| Compound | Space group | Case | Functional | Remark | Result |
|---|---|---|---|---|---|
| hydroxylated α-cristobalite SiO2(101) (single silanols, 4.9 OH/nm²) | - | C atom (in C4H14N3Zr; bonded to 3 H and N; one of 4 alike) of the adsorbed product of the step O-Zr(NMe2)3* + NH3 → O-Zr(NH2)(NMe2)2* + HNMe2 (earlier: Zr(NMe2)4 binds at O-H and loses NMe2 as HNMe2), adsorption density 0.61 nm⁻² | PBEsol ΔSCF on r2SCAN+rVV10 geometries | not checked against measurements; the product may have lower forms | C 1s core-level shift relative to C bonded to 3 H and N in gas-phase Zr(NMe2)4 -0.22 eV |
| amorphous Al2O3 with 7.2 F/nm² | - | ligand transfer F* + SiHCl(CH3)2 → H* + SiFCl(CH3)2, which hands H to a top Al atom (originally bonded to 2 O and 2 F), 1.11 nm² surface cell | RPBE//r2SCAN+rVV10 | r2SCAN+rVV10 missed its lab check on barriers; one patch of a glass that a learned potential made; the barrier may be largely the molecule's release from another site; the surface is metastable, as it has a lower form | activation energy from the adsorbed state 1.04 eV; E_TS relative to the separated reactants 0.99 eV; transition-state energy relative to the adsorbed products 0.43 eV; maximum energy climb along the path through desorption, from any state to a later one 1.04 eV |
| single Ru adatom on the W_0.75Al_0.25 top layer of W(110) | - | - | DFT-PBEsol | the same calculation in r2SCAN+rVV10 missed its lab check on metal adatoms; the added element's arrangement is assumed | adsorption energy referenced to the isolated gas-phase atom (negative if bound) -7.289 eV |
| L12 Al3Sc(111) / 7 atomic planes of Ta-terminated rock-salt TaN(111) / L12 Al3Sc(111) junction | - | bottom-to-top order, 4:13:4 commensurate interface supercell (surface cells per layer), max. strain 2.1%, layer-to-layer twist of close-packed rows 14°, then 14°, top electrode twinned with respect to the bottom one | DFT-r2SCAN | this method missed its lab check; an idealized interface | work of adhesion at the upper TaN/Al3Sc interface 3.56 J/m² |
| Sc | P63/mmc | slip by 1/3[-1-123] on (11-22) | RPBE on r2SCAN geometries | not checked against measurements | unstable stacking-fault energy, relaxed only along the normal 811 mJ/m² |
| rutile TiO2 with 2 Al for Ti and 1 O vacancy in 8 formula units | - | lowest arrangement found, (110) film at -2% biaxial strain, space group Cm | DD-PBE0 on r2SCAN+rVV10 geometries | not checked against measurements | calculated E_gap 3.86 eV |
| NH2/NH-terminated amorphous Si3N4 (4.3 NH2/nm², 4.3 NH/nm²) | - | dicarbonyl(methylcyclopentadienyl)(nitrosyl)molybdenum adsorbed on a full inhibitor layer of acetic acid (bound by AcOH + NH2* → C2H3O2* + NH3; 4.3 per nm²), less one molecule per cell,, 1.16 nm² supercell | rev-vdW-DF2//r2SCAN+rVV10 | not checked against measurements; one patch of a glass that a learned potential made; the slab has a lower form | ΔE_ads for the molecularly adsorbed state (negative = stable) -0.72 eV |
| oxygen vacancy near the a-Al2O3/β-Ga2O3(-201) interface | - | 3.3 Å into the β-Ga2O3 from interface 1, total charge 0, reaction: the O vacancy + H2 → 2 H on its cations | RPBE | one path at one site in one model; not checked against measurements | formation energy of the final state from the neutral site and gas-phase H2 1.39 eV |
| amorphous In-Ga-Zn oxide (In:Ga:Zn = 5:1:6) | - | O atom (bonded to 1 In and 2 Zn; to 2 In and 2 Zn without the defect; 3.49 Å from the defect) at an O vacancy holding one H (charge -1; as H on metal; the missing O was bonded to 1 In, 1 Ga and 1 Zn; nearest metals In at 1.7 Å, In at 2.0 Å, In at 2.3 Å, Zn at 2.3 Å and Zn at 3.7 Å) | DFT-r2SCAN | not checked against measurements; a learned potential made the glass; the structure isn't a minimum in HSE06; metals trap two of the electrons, and in HSE06 such forms are almost never as stable as charge +1; without the cell's charged background, about 0.2 eV higher per unit of positive charge; with the core hole its sign may differ | initial-state O 1s binding energy relative to the average for oxygen in the defect-free film 0.08 eV; defect-induced initial-state shift in the O 1s binding energy of the same atom -0.35 eV |
| AuF + F⁺ + 2e⁻ channel in the electron ionization of gas-phase AuF2 | - | - | B2GP-PLYP-D3(BJ)//ωB97X-D3(BJ) | not checked against measurements; includes a large, rough spin-orbit shift; an electronic state is unsure | thermochemical onset at 0 K 20.28 eV |
| amorphous InGaZnO4 (cooled at 3 K/ps) | - | In atom (bonded to 5 O and 1 H; to 5 O without the defect; 1.99 Å from the defect) at an O vacancy holding one H (charge +1; as H on metal; the missing O was bonded to 2 In and 1 Ga; nearest metals Ga at 1.8 Å, In at 2.0 Å, In at 2.4 Å, Zn at 3.2 Å and Zn at 3.3 Å) | DFT-r2SCAN | such values missed their lab check, which had only other elements; a learned potential made the glass | quadrupole coupling constant C_Q of ¹¹⁵In 265 MHz; asymmetry η_Q of the quadrupole coupling tensor 0.65 |
| TiCl4 adsorbed on bare Si0.5Ge0.5(100), with buckled dimers (p(2×2)) | - | coverage 0.82 per nm², intact | rev-vdW-DF2//r2SCAN+rVV10 | the same calculation in r2SCAN+rVV10 missed its lab check; partly dissociated, with a bond stretched by over 18%; one random arrangement of the alloy; at best metastable, as a reacted form is lower in r2SCAN+rVV10 | adsorption energy, defined as E(adsorbate/surface) − E(surface) − E(free adsorbate) -0.95 eV |
| gaseous AlCl(SH) | - | name: chloro(sulfanyl)aluminium | ωB97M-V//ωB97X-D3(BJ) | - | E(cation, optimized) − E(cation, neutral geometry) -0.88 eV; energy change of the anion on relaxation from the neutral geometry -0.48 eV |
| protonolysis intermediate (TaBr5 + N2H4 → Ta(NH2NH)Br4 + HBr, gas phase) | - | singlet, of the bonds that change in the reaction only the original H-N and the new Ta-N are present | ωB97X-D3(BJ) | - | entropy difference ΔS vs. free reactants (298 K, 1 bar) -169.3 J/(mol K); r_Br–H (extra reactant–reactant bond) 2.13 angstrom; MBO of the extra Br–H bond between the two reactants 0.28; Hirshfeld partial charge summed over the first reactant's atoms -0.34 e |
| surface decomposition of WO(OH)Cl2* to WO2Cl2* + H* on the Si termination of tetragonal-phase WSi2(112) | - | - | rev-vdW-DF2 | this method puts whole depositions too far uphill; the surface itself rearranges | Δ_rE for separately adsorbed species -0.95 eV |
| Ta at the Σ = 5 (310)[001] symmetric tilt grain boundary in bcc Mo | - | with 1.27 solute atoms per square nanometre | RPBE | the same calculation in r2SCAN missed its lab check; the solute's site lies off the boundary plane | segregation energy at the most stable site, relative to the most stable site in bulk Mo (negative = bound) 0.01 eV |
| RuOF* → RuF* + O* on Ru(0001) precovered with 3.9 O/nm² | - | surface cell area 1.02 nm² | harmonic transition-state theory on rev-vdW-DF2 | this method missed its lab check on clean surfaces' barriers | log10 of the forward rate constant in s⁻¹ at 200 °C 9.6; log10 of the forward rate constant in s⁻¹ at 300 °C 10.2; log10 of the forward rate constant in s⁻¹ at 400 °C 10.6; common logarithm of the rate constant of the back reaction in s⁻¹ per site, at 300 °C and unit coverages 8.2 |
| ordered PbZr0.5Ti0.5O3 | R3m | In_Pb, Wyckoff 3a site, 9-fold coordinated by O, mean neighbour distance 2.77 Å | DFT-HSE06 | not checked against measurements | most positive thermodynamically stable charge state 1 e; minimum stable charge q_min -1 e |
| amorphous In2O3 | - | In atom (bonded to 5 O at 2.00 to 2.50 Å), defect-free, quenched sample 1 | HSE06 on r2SCAN geometries | such values missed their lab check, which had only other elements; a learned potential made the glass | quadrupole coupling constant C_Q of ¹¹⁵In -413 MHz |
| diamond cubic Si | - | nearest-neighbor Ge_Si–Va_Si pair, charge -1, spin 3/2, about C3v symmetry, nucleus: Si with 4 Si at 2.36 to 2.37 Å, 2.37 Å from the atom with the most spin, mean of 3 alike | DD-PBE0 on HSE06 geometries | the ground state is unsure | net spin within the atom's Voronoi cell 0.045 electrons |
| bare Mo(110) as against amorphous SiO2 with 4.1 × 10¹⁴ OH/cm² | - | initial uptake of tricarbonyl(trimethylenemethane)ruthenium after the inhibitor butanal (100 Pa; a full layer wherever it stays), gas-phase precursor at a pressure of 10 Pa | transition-state theory on rev-vdW-DF2//r2SCAN+rVV10 (no better than guessing on published processes) | this method missed its lab check on sticking probabilities; first steps on ideal surfaces, not a film's selectivity; one patch of a glass that a learned potential made; the limits are for a further step that takes 1 s or no time; the reference surface relaxed to a lower form; the slab has a lower form; this approach missed its lab check on selectivity; uptake on Mo(110) may be too high | lower limit of log10 of the uptake-rate ratio Mo(110)/SiO2 at 250 °C -27.3; lower limit of log10 of the uptake-rate ratio Mo(110)/SiO2 at 350 °C -23.1; upper limit of log10 of the uptake rate on Mo(110) over that on SiO2 at 250 °C -24.9; upper limit of log10 of the uptake rate on Mo(110) over that on SiO2 at 350 °C -19.1 |
| gas-phase reaction AsCl2I → AsCl2 + I | - | - | a collision-limit estimate on ωB97M(2)//PBE0-D3(BJ) | not checked against measurements | upper limit of log10 k∞ (k∞ in s⁻¹) at 200 °C -4.4; upper limit of log10 k∞ (k∞ in s⁻¹) at 300 °C -0.8; upper limit of log10 k∞ (k∞ in s⁻¹) at 400 °C 1.7 |
| PH surface species on a Mo5Si3(110) slab with silicon termination | - | - | rev-vdW-DF2 | some starts fell apart, so it may be short-lived | adsorbate net charge from Bader charge analysis -0.70 e; work-function difference between the surface with and without the adsorbate, one adsorbate per 1.01 nm² -0.27 eV; highest unscaled harmonic adsorbate frequency ω_max 2282 cm⁻¹ |
| amorphous MoO3 with 4.1 × 10¹⁴ OH/cm² (model of Mo native oxide) | - | MoO2Cl2 adsorbed on a full inhibitor layer of butylphosphonic acid (bound by BuPO3H2 + OH* → PC4H10O3* + H2O; 3.4 per nm²), 1.46 nm² supercell | rev-vdW-DF2//r2SCAN+rVV10 | not checked against measurements; one patch of a glass that a learned potential made | ΔE_ads for the molecularly adsorbed state (negative = stable) -0.54 eV |
| perovskite CaZrO3 | - | (001) film at -2% biaxial strain, space group P21/m | DFT-PBEsol | not checked against measurements | lowest zone-center optical phonon frequency of the 20-atom cell without LO-TO splitting 82 cm⁻¹; highest optical phonon frequency at q = 0 (20-atom cell, no non-analytical correction) 782 cm⁻¹ |
| polar orthorhombic (Pca21) Hf0.5Zr0.5O2 with Ca on 3.12% of the cation sites and compensating vacancies on 1.56% of the O sites | - | (111) film at 0% biaxial strain, one quasi-random Zr16Hf15CaO63 cell, lowest unconstrained path found for polarization reversal in 32 formula units | DFT-PBEsol | not checked against measurements | ΔE_sw (switching barrier) 42.3 meV per formula unit |
| 3C-Ag | - | nearest-neighbor Ni_Ag–Va_Ag pair, in the most stable geometry along its diffusion pathway | RPBE | a rival form or path lies close; the same calculation in PBEsol missed its lab check | defect relaxation volume -12.6 Å^3 |
| N2_i molecule in a-In-Ga-Zn-O at an In:Ga:Zn atomic ratio of 3:2:1 | - | E_C − E_F = 0 eV, reference: N2(g) | HISS | a learned potential made the glass; not checked against measurements; without dispersion | formation energy SD over void-adjacent sites (net charge 0) 0.48 eV |
| gas-phase dissociative ionization e⁻ + PH2(SMe) → PH2 + SMe⁺ + 2 e⁻ | - | - | CCSD(T)//ωB97X-D3(BJ) | not checked against measurements | thermochemical onset at 0 K 11.90 eV |
| an intermediate of the gas-phase ligand exchange Pt(CH3)2(cod) + Si2H6 → PtH(CH3)(cod) + CH3SiH2SiH3 | - | singlet, whose only reacting bonds are the old Pt-C and the new Pt-H; cod: 1,5-cyclooctadiene | r2SCAN-D4//ωB97X-D3(BJ) | not checked against measurements | enthalpy at 298 K with respect to the infinitely separated reactants 2.3 kJ mol⁻¹ |
| second intermediate in the aqueous cleavage of the Si-O bond of SiF2-O in the ring SiF2O(SiH2O)4 (a cluster model of SiO2) by water | - | 3 further explicit waters, in pure water, associative path; at this point: adduct | ωB97M-V/SMD//B3LYP-D4 | - | Si-O WBO (bond to leaving group) 0.61; charge of the central Si in Knizia's intrinsic atomic orbital scheme 1.94 e; q_IAO(leaving O) -0.99 e |
| clean (100)-oriented TiN surface | - | reaction MoO2Br2 → MoO2Br* + Br* at a full inhibitor layer of acetylacetone (enol) (bound by Hacac → C5H7O2* + ½ H2; 3.4 per nm²), 1.78 nm² surface unit cell, gas-phase pressure of 10 Pa | transition-state theory on r2SCAN+rVV10 | not checked against measurements; from a constrained structure, not a true saddle; its electronic state is in doubt; the adsorbed precursor is ionized, so this holds only at about one per cell; with estimated vibrations | Arrhenius E_a of the reaction from the adsorbed state at 400 °C 0.88 eV; log10 of the prefactor of the reaction from the adsorbed state in s⁻¹ at 400 °C 11.1; log10(k/s⁻¹) from the adsorbed state at 400 °C 4.5; log10 of the forward rate per site in s⁻¹ at 400 °C, ignoring the reverse reaction -0.8 |